Calculated properties

Ba2Sr2Hg (space group I4/mmm) (wavelength: 555, thickness: 10) was studied in GGA-PBEsol, where its least plasma energy over polarisations equals 2.12 eV, its ratio of the second-greatest to the greatest of the three principal plasma energies equals 1, its width of the clear window above the lowest plasmon equals 0.00 eV, its reflectance at 555 nm equals 60 %, its plasmonic quality −ε1/ε2 at 555 nm equals 0.87 and its lightness L* equals 81.

potassium lithium antimonide (KLi4Sb4) (space group #71) (wavelength: 633, thickness: 10) was studied in GGA-PBEsol, where its least plasma energy over polarisations equals 3.64 eV, its reflectance at 633 nm equals 43 %, its plasmonic quality −ε1/ε2 at 633 nm equals 1.55, its lightness L* equals 75, its redness a* equals -5 and its yellowness b* equals -2.

yttrium dibromide (space group #139) was studied in r²SCAN+rVV10, where its least plasma energy over polarisations equals 0.58 eV, its share of sunlight that a flat surface absorbs equals 72 %, its plasmonic quality −ε1/ε2 at 633 nm equals 0.00, its reflectance at 633 nm equals 35 % and its share of daylight that a film 10 nm thick passes equals 83 %.

Within r²SCAN, indium niobium sulfide (In2NbS2) (space group #160) (wavelength: 633, thickness: 10) is found to have a least plasma energy over polarisations of 1.90 eV, a width of the clear window above the lowest plasmon of 0.00 eV, a reflectance at 633 nm of 62 %, a plasmonic quality −ε1/ε2 at 633 nm of 0.72, a lightness L* of 74 and a redness a* of 11.

Within r²SCAN, Y2AsS (space group R-3m) is found to have a least plasma energy over polarisations of 4.88 eV, a share of sunlight that a flat surface absorbs of 49 % and a transmittance of daylight through a film 200 nm thick of 8 %.

Y2Sb2TeI (space group #129) (wavelength: 633, thickness: 10) was studied in GGA-PBE, where its least plasma energy over polarisations equals 0.20 eV, its reflectance at 633 nm equals 39 %, its plasmonic quality −ε1/ε2 at 633 nm equals 0.00, its lightness L* equals 69, its redness a* equals 3 and its yellowness b* equals -2.

Sr2C7P (space group P-1) (wavelength: 633, thickness: 10) was studied in r²SCAN, where its least plasma energy over polarisations equals 0.44 eV, its ratio of the second-greatest to the greatest of the three principal plasma energies equals 0.97, its width of the clear window above the lowest plasmon equals 0.00 eV, its reflectance at 633 nm equals 10 %, its plasmonic quality −ε1/ε2 at 633 nm equals 0.00 and its lightness L* equals 42.

CaCd3In4 (space group P4/mmm) (wavelength: 532, thickness: 10) was studied in GGA-PBE, where its least plasma energy over polarisations equals 5.52 eV, its reflectance at 532 nm equals 84 %, its plasmonic quality −ε1/ε2 at 532 nm equals 2.15, its lightness L* equals 94, its redness a* equals 0.00 and its yellowness b* equals 1.

Within r²SCAN, lithium silver hydride (Li3AgH2) (space group #164) is found to have a least plasma energy over polarisations of 2.03 eV, a share of sunlight that a flat surface absorbs of 43 % and a ratio of the second-greatest to the greatest of the three principal plasma energies of 1.

CaZn2Al2 (space group I4/mmm) (wavelength: 633, thickness: 10) was studied in GGA-PBEsol, where its least plasma energy over polarisations equals 6.01 eV, its reflectance at 633 nm equals 59 %, its plasmonic quality −ε1/ε2 at 633 nm equals 0.03, its lightness L* equals 83, its redness a* equals -5 and its yellowness b* equals 4.

Within r²SCAN, PdTe (space group P4/nmm) is found to have a least plasma energy over polarisations of 4.66 eV.

Within GGA-PBEsol, Zr2NbP3 (space group P63/mmc) (wavelength: 633, thickness: 10) is found to have a least plasma energy over polarisations of 3.81 eV, a ratio of the second-greatest to the greatest of the three principal plasma energies of 0.81, a reflectance at 633 nm of 54 %, a plasmonic quality −ε1/ε2 at 633 nm of 0.23, a lightness L* of 76 and a redness a* of 0.00.